Computed values

With transition-state theory on r²SCAN+rVV10, we obtain for the reaction O-H* + HfI4 → O-HfI3* + HI at a full inhibitor layer of bis(dimethylamino)dimethylsilane (bound by SiMe2(NMe2)2 + H* → SiC4H12N* + C2H7N; 2.1 per nm²) on amorphous SiO2 with 4.1 OH/nm² (1.45 nm² supercell, gas pressure 10 Pa) (remark: not checked against measurements; one patch of a glass that a learned potential made; the slab has a lower form; with estimated vibrations) a Arrhenius activation energy of the reaction from the adsorbed state (250 °C) of 0.59 eV, a log10 of the prefactor of the reaction from the adsorbed state in s⁻¹ (250 °C) of 13.1, a log10 of the rate constant of the reaction from the adsorbed state in s⁻¹ (250 °C) of 7.4, a log10 of the reverse rate constant in s⁻¹ (250 °C) of 10.7 and a log10 of the reaction probability per collision (250 °C) of -4.8.

Calculations on the reaction N-H* + Hf(NMe2)4 → N-Hf(NMe2)3* + HNMe2 (Hf(NMe2)4 = tetrakis(dimethylamido)hafnium) at a full inhibitor layer of trichloro(propyl)silane (bound by Si(nPr)Cl3 + H* → SiC3H7Cl2* + HCl; 2.6 per nm²), less one molecule per cell, on a-Si3N4 slab terminated by NH2 (4.3 nm⁻²) and NH (4.3 nm⁻²) (1.16 nm² supercell, gas pressure 10 Pa) with transition-state theory on ωB97M-V//r²SCAN+rVV10 (remark: not checked against measurements; its edge-sharing tetrahedra may be unusually reactive; one patch of a glass that a learned potential made; the slab has a lower form; with estimated vibrations) yield a Arrhenius activation energy of the reaction from the adsorbed state (250 °C) of 1.05 eV, a log10 of the rate constant of the reaction from the adsorbed state in s⁻¹ (250 °C) of -1.6, a log10 of the reverse rate constant in s⁻¹ (250 °C) of 7.3 and a log10 of the reaction probability per collision (250 °C) of -14.9.